Computed values

At the r²SCAN50 level, a substitutional As impurity at the S site (site 1 of 4) in Li₂CoGeS₄ (space group Pc, #7) (1 in 16) shows a calculated widest gap near the Fermi level of 4.176 eV, a calculated gap between filled and empty levels of 4.176 eV, a net spin moment of the cell of 13 μB and a largest spin moment on one atom of 2.750 μB. According to r²SCANh, the neutral O interstitial in TlGeVCl₆ (space group P312, #149) (27-atom cell) (remark: doubtful) has a calculated widest gap near the Fermi level of 0.960 eV. At the LDA level, a slab cut parallel to the (11-20) plane of WTi₂VC₄ (about 8 Å thick, with Ta for the outermost Ti) shows a density of states within about 0.2 eV of the Fermi level of 0.501 states/eV per atom. According to HSEsol, P substituting for Se in MoCu3Se4 (space group P-43m) (1 in 16) has a density of states within about 0.4 eV of the Fermi level of 0.485 states/eV per atom. According to rVV10, Ta₂Se (space group P4/nmm, #129) has a density of states within about 0.4 eV of the Fermi level of 0.617 states/eV per atom. At the r²SCAN+D3(BJ) level, HfZrSe₆ (space group P-1, #2) shows a volume of 24 Å³/atom. At the r²SCAN level, a substitutional Mn impurity at the Cu site (site 1 of 3) in Sc₂Cu₄Ga₃Al (space group P-4m2, #115) (1 in 16) shows a substitution energy of 0.1 eV. At the r²SCAN+D3(BJ) level, TiMoReS₆ (space group Cm, #8) shows a formation energy of -1.1 eV/atom. At the r²SCAN+rVV10 level, Mn8Ge (space group I4/mmm) shows a volume of 11 Å³/atom. At the r²SCAN level, the (010) surface of Ti2N2O (space group Cmc21) (6.0 Å film) shows an electron affinity of 2.5 eV. According to HSE, a (110)-oriented surface of CaMgLa₂ (space group P4mm, #99) (7.8 Å film) (remark: doubtful) has a density of states within about 0.2 eV of the Fermi level of 1.128 states/eV per atom. According to GGA-PBEsol, Sc₅Rh₆Ga (space group Immm, #71) (remark: without LO-TO splitting) has a highest zone-center phonon frequency of 314 cm-1. According to PET-OMat-S (machine-learned potential), CoNiCuAl₂ (space group P3m1, #156) has a bulk modulus of 136 GPa. According to HSE, a (100)-oriented surface of LaRuNiGa₂ (space group P4/nmm, #129) (6.5 Å film) has a work function of 3.9 eV. At the PET-OMat-S (machine-learned potential) level, SrZnGa (space group P6₃/mmc, #194) (remark: doubtful: it relaxed to a cell whose proportions differ from the given one's by over 8%) shows a bulk modulus of 35 GPa. According to GGA-PBEsol, a (10-10)-oriented surface of D019 MoIr₃ (4.7 Å film) has a density of states within about 0.2 eV of the Fermi level of 1.213 states/eV per atom. At the MACE-MPA-0 (machine-learned potential) level, RhPdAgIn (space group F-43m) shows a shear modulus (Hill average) of 34.40 GPa, a Young's modulus (Hill average) of 94.85 GPa, an elastic constant C11 of 142.3 GPa, an elastic constant C12 of 124.2 GPa, an elastic constant C44 of 76.53 GPa and a Poisson's ratio (Hill average) of 0.379. According to LDA, Y12SiGeTe6Se4 (space group C2/m) has a density of states within about 0.4 eV of the Fermi level of 0.414 states/eV per atom. According to HSE, a substitutional Mn impurity at the Nb site in cubic perovskite BaNbO₃ (space group Pm-3m, #221) (12.5% Mn) (remark: doubtful) has a net spin moment of the cell of 3.986 μB. According to PBEsol+DMFT, Ba₃CaFe₂O₉ (space group P-3m1, #164) has a largest lasting moment of a d shell in the paramagnet of 2.899 μB and a largest instantaneous moment of a d shell of 3.164 μB. According to GGA-PBEsol, a substitutional As impurity at the S site (site 2 of 2) in Cd₂Zn₂S₃Se (space group Fmm2, #42) (1 in 12) has a substitution energy of 2.3 eV. According to r²SCAN, a neutral In vacancy defect (next to 1 Hg, 2 Se and 3 Te) in In₄HgSeTe₂ (space group P2/m, #10) (32-atom cell) has a mean outward shift of the defect site's first shell of neighbours of 0.049 Å and a largest shift of a host atom of 0.217 Å. According to HSE, MnAu₃ (space group P6₃/mmc, #194) (remark: not the ground state) has a net magnetic moment of 1.1 μB/atom. At the PET-OMAD-S (machine-learned potential) level, a neutral Al-on-Ca antisite (12-fold site) in Ca₃Ga₄Al₂ (space group C2/m, #12) (27-atom cell, from the pure elements) shows a formation energy of 2.4 eV. At the optB88-vdW level, a neutral Ta-on-Mo antisite in TaMoS₂Se₂ (space group Pmc2₁, #26) (24-atom cell) shows a density of states within about 0.4 eV of the Fermi level of 0.552 states/eV per atom. At the PET-MAD-S 1.6 (machine-learned potential) level, Ta16AlGa (space group C2/m) shows a volume of 18 Å³/atom. According to r²SCAN, a (010)-oriented surface of CdZnSSe (space group Pm, #6) (18.1 Å film) has an ionization energy of 6.0 eV. According to HSE, the neutral Li interstitial in SrHfP₂ (space group R3m, #160) (28-atom cell, from the pure elements) (remark: doubtful: it includes the strain energy of another functional's geometry) has a formation energy of -0.4 eV. According to r²SCAN, a (101)-oriented surface of AuGaSe₂ (space group I-42m, #121) (15.4 Å film) has a calculated smallest direct gap of 1.730 eV. At the HSE level, the (101) surface of CoNi4 (space group I4/m) (8.8 Å film) shows a calculated band gap of 0.0 eV. According to rVV10, a 2D form of Al₂Te₅ (space group C2/m, #12) (1 layer) has a cleavage energy of 0.4 J/m2. According to HSE, a (100)-oriented surface of ZnVO₃ (space group Pnma, #62) (7.7 Å film) has a net magnetic moment of 0.2 μB/atom.